Simulation summary

Compound  Symmetry  Case  Theory  Remark  Result
BaSrZr2O6  Pmma  Pmma order with 33% unlike pairs  LAK  doubtful: it includes the strain energy of another functional's geometry  energy relative to the Imm2 ordering -1.511 meV atom⁻¹
As2SSe2  #12  at 2 GPa  r2SCAN+D3(BJ)  -  unit cell dimension a 13.11 angstrom; lattice parameter b 3.654 angstrom; c-axis lattice parameter 9.187 angstrom; calculated density 5.160 g/cm3; mean nearest-neighbour (NN) spacing 2.410 angstrom; shortest S–neighbor distance in the first coordination shell 2.339 angstrom
Ti2SnSSe5  #156  on the lattice of Hf2SnSSe5  HSE06+D3(BJ)  -  calculated direct band gap 0.833 eV
CoVRhSe4  #8  -  r2SCAN  -  magnetic moment 0.43 μB per atom
RuAu7  #139  -  HSE06  -  calculated Eg 0.00 eV
Ta6S  #2  -  r2SCAN  -  DOS within ~0.4 eV of EF 0.576 states/eV per atom; G_Hill 81.38 GPa; isotropic Young's modulus in the Voigt–Reuss–Hill (VRH) scheme 215.8 GPa; Poisson's ratio (Voigt–Reuss–Hill average) 0.326; speed of sound (longitudinal, polycrystalline) 4.557 km s⁻¹; transverse sound velocity vt of the polycrystalline aggregate 2.316 km s⁻¹
PbZn2Se2Te  #156  -  PBEsol  doubtful: the gap is so narrow that the bands may be inverted  electron effective mass 0.62 m₀
AgNi3Cu2  #164  -  HSE06  doubtful  formation energy from the elements 0.01 eV atom⁻¹
Li2MgSnS4  Pc  -  MACE-MPA-0 (machine-learned potential)  -  lowest optical phonon frequency at Γ (imaginary shown as negative) 63.13 cm⁻¹
Lu6MnAs2  P-62m  -  PET-OMat-S (machine-learned potential)  -  formation energy from the elements -0.63 eV atom⁻¹
Cu3AgIn5  I-4m2  -  r2SCAN  -  unit cell dimension a 4.417 angstrom; c-axis lattice parameter 18.64 angstrom; calculated density 7.966 g/cm3; mean nearest-neighbour (NN) spacing 2.676 angstrom
ZnInSiN3  #9  on the lattice of ZnInGeN3  HSE06  -  mean nearest-neighbour (NN) spacing 1.879 angstrom; average distance from the Si site to its 4 nearest neighbors 1.784 angstrom